First-principles data

At the DD-r2SCAN level, a Pt dopant on an Al site (Pt_Al) in alpha-Al2O3 (spin magnetic moments of 1 and 0 μB in charge states -4 and -5, respectively) (remark: it has rearranged away from the named sites; one charge is never the lowest (negative U); the same atoms are lower as another defect; an unsure charge correction; such values missed their lab check) shows a vertical photoionization energy (electron release from charge -5) of 4.37 eV and a vertical emission energy if radiative (hole capture at charge -5) of 5.78 eV. According to HISS, a Lu dopant on a Hf site neighboring an O vacancy defect (Lu_Hf–v_O) in monoclinic HfO2 (O sublattice position coordinated by 3 Hf atoms, mean separation 2.08 Å, total spin magnetization 0 μB (charge state -1), 1 μB (charge state -2)) (remark: the pair isn't bound at some charges; such values missed their lab check) has a vertical photoionization energy (electron release from charge -2) of 1.10 eV.